[r2SCAN+rVV10 with HSE06 band edges] hexagonal BN(0001)/TiO₂(110) (P4₂/mnm) junction: valence band offset (BN relative to TiO₂) = 1.67 eV, conduction band offset (BN relative to TiO₂) = 3.81 eV
[r2SCAN+rVV10 with HSE06 band edges] monolayer PdSe₂/Ti₃C₂Cl₂ interface (remark: this method failed a lab check: a barrier's change between two contacts, against spectra): n-SBH = 0.909 eV, p-SBH = 1.34 eV
[r2SCAN+rVV10] tetragonal TiAl₃(112) on α-W(110), lattice match 2: work per unit area to separate the interface into two free surfaces = 4.90 J/m^2, minimum distance across the interface d_min = 2.65 Å, interfacial contact potential = -0.807 eV
[r2SCAN+rVV10 with HSE06 band edges] monolayer WSe₂/Os(0001) interface (remark: this method failed a lab check: a barrier's change between two contacts, against spectra): n-SBH = 0.863 eV, p-SBH = 0.886 eV